{"compound": "a free-standing (111) film of 5 cation layers cut from monoclinic (P21/c) HfO2", "system": "with 2 H2O taken up on each face per 49 Å² cell", "method": "LDA on r²SCAN+rVV10 geometries", "remark": "not checked against measurements", "energy with respect to the bulk monoclinic (P21/c) phase and isolated H₂O at 0 K [meV per cation]": 76.4}
{"compound": "T-phase (P42/nmc) ZrO₂ (101) film with 5 layers of metal ions and vacuum on both sides", "system": "indexed with a = 3.6 Å, b = 3.6 Å, c = 5.2 Å, coverage of 1 H₂O per 45 Å² on each surface", "method": "r²SCAN on r²SCAN+rVV10 geometries", "remark": "not checked against measurements", "energy with respect to the bulk monoclinic (P21/c) phase and isolated H₂O at 0 K [meV per cation]": 269.8, "energy of the uncleaved crystal above the bulk monoclinic phase (space group P21/c) [meV per cation]": 79.8}
{"compound": "antipolar o-Hf₀.₅Zr₀.₅O₂ (100) film (Pbca, freestanding, 6 cation layers thick)", "system": "indexed with a = 10.0 Å, b = 5.2 Å, c = 5.1 Å, alternating Hf/Zr layers, coverage of 4 H₂O per 27 Å² surface cell on each side", "method": "r²SCAN on r²SCAN+rVV10 geometries", "remark": "not checked against measurements", "energy with respect to the bulk monoclinic (P21/c) phase and isolated H₂O at 0 K [meV per cation]": -207.7, "energy of the uncleaved crystal above the bulk monoclinic phase (space group P21/c) [meV per cation]": 40.9}